CdSnAsP in Cc by r²SCAN => mean Cd–neighbor distance (4 nearest neighbors) 2.617 angstrom